Computed values

At the PBEsol level, TaIrCu2Ni2 (space group Imm2) shows a volume of 12.1 Å³/atom.
At the r²SCAN+rVV10 level, Ti3Ir2NiSi3 (space group No. 189) shows a DOS within ~0.4 eV of E_F of 0.649 states/eV per atom.
According to PET-MAD-S 1.6 (machine-learned potential), Ta5Mo3 (space group No. 12) has a volume of 17.2 Å³/atom.
At the HSE06 level, a neutral In-on-P antisite (site 1 of 4) in InAl3P4 (space group Pm) (32-atom cell) (remark: doubtful) shows a theoretical maximum bandgap in the neighbourhood of the Fermi energy of 0.597 eV.
At the r²SCAN+rVV10 level, Cr replacing Cu in Cu3Au-type PtCu3 (1 in 24) shows a DOS within ~0.4 eV of E_F of 0.433 states/eV per atom, a spin polarisation of the electronic states near the Fermi level of 14.29 %, a total spin moment per cell of 3.579 μB and a maximum local spin moment of 3.274 μB.
At the PBEsol level, the MnFeAl(101) surface (space group No. 129) (10.7 Å film) shows a net spin moment of 0.81 μB per atom.
According to mBEEF, a neutral O interstitial in CdZnTe2 (space group P-4m2) (32-atom cell, from the pure elements) (remark: doubtful: it includes the strain energy of another functional's geometry) has a defect formation energy of -0.71 eV.
At the PBEsol level, the BaCoNiP2(100) surface (space group No. 119) (7.6 Å film) shows a DOS within ~0.2 eV of E_F of 0.616 states/eV per atom.
According to PBEsol, Y2MnS4 (space group No. 227) has a maximum local spin moment of 4.220 μB.
According to r2SCAN, Ag replacing Au in Sr2CoAuN (space group No. 123) (1 in 6) has a substitutional energy of 1.09 eV.
At the PET-OMat-S (machine-learned potential) level, Sc5Co2 (space group No. 15) shows a volume of 19.9 Å³/atom.
At the r2SCAN level, a neutral Cu monovacancy in NiCuAl (space group No. 107) (27-atom cell, from the pure elements) shows a defect formation energy of 0.95 eV.
According to r2SCAN, the CoPt2(100) surface (space group No. 139) (6.7 Å film) has a net spin moment of 1.00 μB per atom.
According to r2SCAN, ordered PbS0.2Te0.8 (space group No. 12) has a volume of 33.1 Å³/atom.
At the r2SCAN level, Sb replacing Se (next to 1 Ta and 2 W) in a sheet of TaWS2Se2 (1 in 12) shows a DOS within ~0.4 eV of E_F of 0.390 states/eV per atom.
At the r²SCAN+D3(BJ) level, SnPt4S7Se3 (space group P3m1) shows a cell length a of 3.621 Å and a lattice constant c of 26.54 Å.
At the PBEsol level, Y5TiN6 (space group No. 12) shows a heat of formation of -1.79 eV per atom.
At the PET-MAD-S 1.6 (machine-learned potential) level, W3Al8 (space group No. 12) shows a G_VRH of 107.0 GPa, a Young's modulus (Voigt–Reuss–Hill average) of 259.4 GPa, a VRH Poisson's ratio of 0.212, a longitudinal sound velocity v_l (polycrystalline) of 6.139 km/s, a v_t (polycrystal) of 3.712 km/s and a Θ_D (elastic) of 496.3 K.
According to HSE06, FeNb2Te5S (space group No. 8) has a net spin moment of 0.24 μB per atom.
According to MACE-MPA-0 (machine-learned potential), neutral antisite Ti on the Ta sublattice in Ti2TaFe (space group No. 123) (32-atom cell, from the pure elements) has a defect formation energy of -0.17 eV.
At the PBEsol level, a neutral Pd vacancy (next to 6 La and 3 Pd) in La3Pd4 (space group P21/m) (28-atom cell) shows a DOS within ~0.4 eV of E_F of 0.641 states/eV per atom.
According to vdW-DF, Fe replacing Rh (site 4 of 5) in Ru7Rh5 (space group No. 156) (20% Fe) has a DOS within ~0.4 eV of E_F of 1.076 states/eV per atom, a spin polarisation of the electronic states near the Fermi level of -2.97 %, a total spin moment per cell of 2.151 μB and a maximum local spin moment of 2.430 μB.
According to PBEsol, the Sr2La2O5(001) surface (space group No. 64) (10.2 Å film) has an IP of 3.93 eV.
According to PBEsol, neutral interstitial Te in ordered In0.75Ga0.25Te (space group No. 47) (32-atom cell) has a DOS within ~0.4 eV of E_F of 0.408 states/eV per atom.
According to HSE06, Zr6C3O2 (space group No. 12) has a DOS within ~0.4 eV of E_F of 0.246 states/eV per atom.
According to v2-sregTM, a slab cut parallel to the (100) plane of La2Pd2Sn (about 12 Å thick (on the ordered crystal's own axes)) has a DOS within ~0.2 eV of E_F of 0.555 states/eV per atom.
According to HSE06, the GdMn2Si2(100) surface (space group No. 139) (7.7 Å film) has a net spin moment of 2.94 μB per atom.
According to r2SCAN, a (0001) film of Ti3W4 (about 13 Å thick ({111} on the underlying cubic axes)) has an electron work function of 4.54 eV.
According to WC, a slab cut parallel to the (001) plane of ScZnIn2 (about 7 Å thick ({0001} on the underlying hexagonal axes), with Mg for the outermost In) has an electron work function of 3.74 eV.
At the TASK level, the NbPd(110) surface (space group No. 123) (11.8 Å film) shows an electron work function of 3.76 eV.
At the LDA level, the ScAlGe(100) surface (space group No. 12) (12.3 Å film) shows a theoretical band gap of 0.00 eV.
According to HSE12, the (010) surface of TiCo6Al5 (space group Cmmm) (12.0 Å film) has a theoretical band gap of 0.00 eV.